Simulation summary

When HfZr3O4S2Te2 (P1) is calculated with DFT (LDA), the average distance d_avg from Hf to the 3 nearest atoms is 2.071 Å.
We ran DFT-r2SCAN on HfZr2N2 (P2/m, no. 10) and found that its average distance d_avg from Hf to the 3 nearest atoms is 2.256 Å and its average distance d_avg from Zr to the 3 nearest atoms is 2.302 Å.